Calculated properties

When the gas-phase silylation Pt(CH3)2(cod) + SiH2Cl2 → Pt(SiHCl2)(CH3)(cod) + CH4 (cod: 1,5-cyclooctadiene) is calculated with ωB97X-D3(BJ), the length of the newly formed Pt–Si bond in the first product is 2.28 Å, the Mayer bond order of the new Pt-Si bond in the first product is 0.92, the q_Hirshfeld(Pt) in product 1 is 0.25 e, the r_H–C (new bond in product 2) is 1.10 Å and the H–C Mayer bond order in the second product (new bond) is 1.00.